Calculated properties

When the reaction SiH(NMe2)3 → SiH(NMe2)2* + NMe2* (SiH(NMe2)3 = tris(dimethylamino)silane) at a full inhibitor layer of butanethiol (bound by BuSH → C4H9* + S* + ½ H2; 2.7 per nm²) on bare W(110) (1.48 nm² cell) is calculated with optB88-vdW//r²SCAN+rVV10 (remark: not checked against measurements; the inhibitors move aside, over an unknown barrier), the reaction energy (from the separated reactants to the adsorbed products) is 0.32 eV. We ran r2SCAN on Ag migration by the vacancy mechanism in Mo in Im-3m (on Mo's site, paired with a vacancy of Mo) and found that its Bader charge of Ag (in the lowest state) is -0.58 e, its magnetic moment of Ag (in the lowest state) is 0.0 μB, its relaxation volume (in the lowest state) is -5.3 Å³ and its shortest Ag-Mo distance (in the lowest state) is 2.74 Å. We ran a mean-field microkinetic model on r²SCAN+rVV10//rev-vdW-DF2 (worse than guessing on published processes) on thermal ALD of Ru on Ru(10-15) from Ru(CH2CHCHCH2)(PhEt), then H2 (doses: 10 Pa for 2 s then 100 Pa for 10 s, with 5 s purges, PhEt: ethylbenzene) (remark: this model missed its lab check; every site acts as a step edge in the model; the precursor already loosens a ligand as it lands; the model has no sink for the precursor's carbon, so any that stays limits growth; no growth of Ru, with solid C favoured; that may be false, as this functional puts deposition too far uphill) and found that its net Ru growth per cycle (100 °C) is 0.00 atoms/nm². We ran r2SCAN on a Si vacancy in NbSi2 in P6222 and found that its relaxation volume (162-site supercell) is -1.0 Å³. When the gas-phase dissociative ionization e⁻ + AlCl2(NHtBu) → AlCl(NHtBu) + Cl⁺ + 2 e⁻ is calculated with r²SCAN-D4//ωB97X-D3(BJ) (remark: not checked against measurements), the thermochemical threshold energy at 0 K is 17.99 eV. When Ti(N(CH3)2)(NH3) adsorbed on the N/Ti-terminated TiN(100) surface is calculated with RPBE//rev-vdW-DF2 (remark: the same calculation in rev-vdW-DF2 missed its lab check), the formation energy (against Ti(s), CH4(g), NH3(g) and H2(g)) is 2.74 eV. When an O atom (bonded to 1 In and 3 Zn; 3.35 Å from the defect) at an O vacancy holding two H (charge 0; as two H on metals; the missing O was bonded to 1 In, 1 Ga and 2 Zn; nearest metals In at 1.9 Å, Zn at 2.4 Å, Zn at 2.4 Å, Ga at 2.7 Å and Zn at 3.4 Å) in amorphous In-Ga-Zn oxide (In:Ga:Zn = 1:1:2) is calculated with HSE06 on r²SCAN geometries (remark: such values missed their lab check; a learned potential made the glass; includes a lasting rearrangement of the glass), the quadrupole coupling C_Q of ¹⁷O is -3.54 MHz. When silicon oxidation by aqueous H2SO5 in the cluster approximation (Si-Si bond of Si(SiH3)F2-SiH3) (1 mol dm⁻³ preassociated etchant, 3 further water molecules treated explicitly, oxidation in more than one elementary step) is calculated with ωB97M-V/SMD//B3LYP-D4 (remark: this method missed its lab check; a structure keeps a stray imaginary mode), the Gibbs energy of the reactant complex relative to the separated reactants (25 °C) is 21.7 kJ/mol. We ran ωB97M-V//r²SCAN+rVV10 on the reaction O-AlMeCl* + NH3 → O-AlCl(NH2)* + CH4 (co-reactant's ligand exchange; following O-H* + AlMe2Cl → O-AlMeCl* + CH4; the grafted Al is bonded to one O and one OH of the surface) on α-cristobalite SiO2(101) with single silanols (one OH per surface Si) at 4.9 per nm² (A = 1.63 nm² per surface cell) (remark: not checked against measurements) and found that its adsorption energy before reaction (negative if bound) is -1.20 eV, its reaction energy (from the separated reactants to the separated products) is -0.82 eV, its reaction energy (from the separated reactants to the separated products, at the best site found) is -1.01 eV, its reaction energy (from the separated reactants to the adsorbed products, before desorption) is -0.99 eV and its desorption energy of the gaseous product is 0.18 eV. We ran HSE06 + Boltzmann transport with a constant mean free path on ScNi2 in Fd-3m (r2SCAN structure) (remark: not checked against measurements) and found that its transverse orbital magnetoresistance Δρ/ρ (averaged over three axes, with field times mean free path at 100 T nm) is 2.2 %, its transverse orbital magnetoresistance Δρ/ρ (averaged over three axes, with field times mean free path at 1000 T nm) is 51 %, its longitudinal orbital magnetoresistance Δρ/ρ (averaged over three axes, with field times mean free path at 100 T nm) is 0.90 % and its longitudinal orbital magnetoresistance Δρ/ρ (averaged over three axes, with field times mean free path at 1000 T nm) is 15 %. We ran r²SCAN+rVV10 on the reaction O-Hf(NEtMe)3* + H2O → O-Hf(NEtMe)2(OH)* + HNEtMe (co-reactant's ligand exchange; following O-H* + Hf(NEtMe)4 → O-Hf(NEtMe)3* + HNEtMe; the grafted Hf is bonded to two O and one OH of the surface) on hydroxylated monoclinic HfO2(001) with 7.6 bridging OH/nm² (A = 1.06 nm² per surface cell) and found that its H-N distance at the transition state (a bond that the reaction forms) is 1.52 Å, its Hf-O distance at the transition state (a bond that the reaction forms) is 2.26 Å, its O-H distance at the transition state (a bond that the reaction breaks) is 1.08 Å, its Hf-N distance at the transition state (a bond that the reaction breaks) is 2.24 Å and its lower bound on the transition state's imaginary frequency is 272 cm-1. We ran HSE06 on r²SCAN geometries on an O atom (bonded to 1 In and 3 Zn; 3.37 Å from the defect) at interstitial H (charge +1; as a hydroxyl; nearest metals Zn at 2.4 Å, Zn at 2.5 Å, Zn at 2.5 Å, Zn at 2.5 Å and In at 2.6 Å) in amorphous InZnO_x (In/Zn = 1/3) (remark: such values missed their lab check; a learned potential made the glass) and found that its quadrupole coupling C_Q of ¹⁷O is 3.73 MHz. We ran r2SCAN on Ca-substituted wurtzite AlN, 6.25% on cation sites, with 2.08% of N sites vacant to compensate (unstressed single-domain crystal, disorder represented by a single Al45Ca3N47 quasirandom cell) (remark: the same calculation in r2SCAN+rVV10 missed its lab check) and found that its piezoelectric constant d33 is 9.0 pm/V, its piezoelectric constant d31 is -2.3 pm/V, its piezoelectric constant d15 is -3.0 pm/V and its piezoelectric constant d33,f of a clamped film (along c) is 7.61 pm/V. We ran r2SCAN on a Ga atom (neighbours O at 1.80, 1.83, 1.88 and 1.90 Å; nearest metal Ga at 3.06 Å; 4.47 Å from the defect) at an O vacancy (charge +1; the missing O was bonded to 3 Ga; nearest metals Ga at 1.7 Å, Ga at 1.7 Å, Ga at 1.9 Å, Ga at 3.2 Å and Zn at 3.3 Å) in amorphous GaZnO_x (Ga/Zn = 5/1) (remark: not checked against measurements; a learned potential made the glass; this method's Ga and In couplings were 30 to 70% too small in two measured radicals; the isotropic part lacks core polarization; this form is never the stable one in HSE06) and found that its isotropic ⁶⁹Ga hyperfine coupling is 193 MHz, its principal ⁶⁹Ga hyperfine value (smallest in size) is 185 MHz, its principal ⁶⁹Ga hyperfine value (middle in size) is 185 MHz and its principal ⁶⁹Ga hyperfine value (largest in size) is 208 MHz. We ran r²SCAN-D4/SMD//B3LYP-D4 with no outer waters on the aqueous conversion of C4H4O4 (singlet, protonated at carboxyl O ×2) to C4H4O4 (singlet, closed by a hydrogen bond from an acidic OH to another of its oxygens, protonated at carboxyl O ×2) (ligand, in any protonation state: maleate) (remark: not checked against measurements) and found that its standard Gibbs energy change at 25 °C is -4.1 kJ/mol. We ran rev-vdW-DF2//r²SCAN+rVV10 on the reaction O-H* + HfCl4 → O-HfCl3* + HCl (first ligand exchange) on hydroxylated bixbyite Y2O3(111) with 3.1×10¹⁴ cm⁻² bridging OH groups (A = 1.94 nm² per surface cell) (remark: r2SCAN+rVV10 missed its lab check on barriers; a barrierless path may exist; a lower path may exist; the saddle may be that of another motion) and found that its activation barrier (from the adsorbed state) is 1.44 eV and its transition-state energy (relative to the separated reactants) is -1.68 eV. When an O atom (bonded to 2 In, 1 Ga and 1 Zn; 3.85 Å from the defect) at an O vacancy holding one H (charge -1; as H on metal; the missing O was bonded to 2 Ga and 1 Zn; nearest metals Zn at 1.4 Å, Ga at 1.4 Å, Ga at 2.0 Å, Zn at 3.4 Å and Zn at 3.7 Å) in a-InGaZnO4 (cooling rate 3 K/ps) is calculated with r2SCAN (remark: not checked against measurements; a learned potential made the glass; it may ionize in a larger cell; metals trap two of the electrons, and in HSE06 such forms are almost never as stable as charge +1; without the cell's charged background, about 0.2 eV higher per unit of positive charge; with the core hole its sign may differ), the initial-state O 1s binding-energy shift (relative to its element's mean in the defect-free film) is 0.14 eV and the initial-state O 1s binding-energy shift (relative to the same atom without the defect) is 0.00 eV. We ran ωB97M-V//ωB97X-D3(BJ) on the gas-phase ion-pair formation e⁻ + Ti(NEtMe) → Ti⁻ + NEtMe⁺ (rearranged) + e⁻ (remark: not checked against measurements; unsure, as CCSD(T) disagrees; a ground state's spin is unsure) and found that its thermochemical threshold energy at 0 K is 7.79 eV. We ran PBEsol on HSE06 geometries on a Si vacancy in 3C-SiC (3C polytype, charge -1, spin 3/2, about Td symmetry, nucleus: Si with 4 C at 1.89 Å, 3.46 Å from the atom with the most spin, mean of 12 alike) and found that its net spin on the atom (in its Voronoi cell) is 0.000 electrons. When an In atom (bonded to 5 O; 2.26 Å from the defect) at an O vacancy holding one H (charge -1; as H on metal; the missing O was bonded to 4 In; nearest metals In at 2.2 Å, In at 2.2 Å, In at 2.2 Å, In at 2.3 Å and In at 3.6 Å) in In-Ga-Zn oxide (amorphous, 10:1:1 metal atomic ratio) is calculated with LAK on r²SCAN geometries (remark: such values missed their lab check, which had only other elements; a learned potential made the glass; it may ionize in a larger cell; metals trap two of the electrons, and in HSE06 such forms are almost never as stable as charge +1), the quadrupole coupling C_Q of ¹¹⁵In is -221 MHz. When the gas-phase dissociative ionization e⁻ + MoOI2 → MoI2 + O⁺ + 2 e⁻ is calculated with PBE0-D3(BJ)//ωB97X-D3(BJ) (remark: not checked against measurements), the thermochemical threshold energy at 0 K is 20.19 eV. We ran optB88-vdW//rev-vdW-DF2 on Co/Si-terminated CoSi2(110) with an adlayer of P atoms (in-plane cell area 1.21 nm²) (remark: not checked against measurements; lies above a mixture of thinner and denser layers in rev-vdW-DF2) and found that its mean formation energy per adsorbate (7.4 per nm², against PH3(g) and H2(g)) is -0.78 eV. We ran RPBE ΔSCF on r²SCAN+rVV10 geometries on a C atom (in C5CrO5; bonded to O and Cr, and to Ni of the surface) of reacted Cr(CO)6 (split into C5CrO5 (on Ni and Si) and CO (on Ni)) on bare NiSi(010), in the setting Pnma, whose b is the shortest axis (coverage 0.89 per nm²) (remark: its lab check passed, but had no case like this; the thin slab distorts; the surface is metastable, as it has a lower form; other products may be lower) and found that its core-level C 1s binding energy (from the Fermi level, calibrated to one measured line) is 285.74 eV. When the gas-phase reaction BMe3(NMe3) → BMe3 + NMe3 is calculated with a collision-limit estimate on ωB97M(2)//PBE0-D3(BJ) (remark: not checked against measurements), the log10 of an upper bound on the high-pressure rate constant in s⁻¹ (200 °C) is 12.0.